Calculated properties

Compound, Space group, Method, Static k value, experiment
scheelite-type MoBaO4, -, r²SCAN, 9.4, "static permittivity = 9.3 (ceramic, microwave frequency)"
Ti4CdCu3O12, #204, HSE06+D3, 138.0, -
Nb3LiO8, #14, HSE06, 35.0, static permittivity = 34
thenardite (Na2SO4), #70, r²SCAN, 5.3, static permittivity = 7.9 (298 K)